* Mg$_4$RhPd$_2$Au [R-3m], (11-20)-oriented surface, 6.7 Å thick: r²SCAN E$_{surf}$ 1.24 J/m²
* Ge$_2$Bi$_2$Se$_5$ [P-3m1], two-dimensional structure, 2 ML: r2SCAN+rVV10 cleavage energy E$_{cl}$ 0.29 J/m²
* KNbO$_3$ [Amm2], substitutional C on the O site (6-fold site), 1/18 substitution: AK13 cell spin magnetic moment 1.998 μB
* CaMgPd [Pnma], (001)-oriented surface, 12.6 Å thick: PET-OMAD-S (machine-learned potential) E$_{surf}$ 0.85 J/m²